First-principles data

Formula	Space group	Method	E_mix (ref. CdCO3 and ZnCO3, both R-3c) [meV/atom]
ZnCdC2O6	R-3	PBE+D3	-0.190